With DFT-PBEsol, we obtain for InGa2Al2Sb5 (I-4m2, no. 119) a stiffness matrix element C33 of 75.42 GPa, a stiffness matrix element C44 of 34.87 GPa, a Poisson's ratio νH in the Hill approximation of 0.268, an empirically estimated Vickers hardness of 4.184 GPa, a longitudinal sound velocity vl (polycrystalline) of 4.147 km s⁻¹ and an aggregate shear-wave velocity VS of 2.335 km s⁻¹.